DFT results

PdNiSn₄ (P4/mmm) by HISS+SOC → density of states N(E) averaged over approximately E_F ± 0.2 eV 0.242 states/eV per atom
Cs₃LaY₂S₆ (Cm) by PBEsol → volume per atom 29.2 Å³/atom